Computed values

[MACE-MPA-0 (machine-learned potential)] tetragonal strontium ruthenium niobium oxide (Sr2RuNbO6) (space group I4/m, #87), (001) plane strained biaxially by +0.75%: E(ε) − E(0) = 0.987 meV/atom, average in-plane normal stress (+ tensile, − compressive) = 1.594 GPa
[GGA-PBE] monoclinic tin tungsten oxide (SnWO5) (space group Pm, #6), uniaxially strained by +2.4% along [100], zero transverse strain: E(ε) − E(0) = 3.506 meV/atom, uniaxial normal stress (compression negative) = 3.015 GPa
[MACE-MPA-0 (machine-learned potential)] cubic ordered K0.5Rb0.5Au (space group Fm-3m, #225), -2.4% biaxial strain in (001), no Poisson relaxation: E(ε) − E(0) = 3.701 meV/atom, average in-plane normal stress (+ tensile, − compressive) = -0.765 GPa
[MACE-MPA-0 (machine-learned potential)] rhombohedral TiSi4C5 (space group R3m, #160), (11-20) plane strained biaxially by -2.4%: E(ε) − E(0) = 16.38 meV/atom, average in-plane normal stress (+ tensile, − compressive) = -9.980 GPa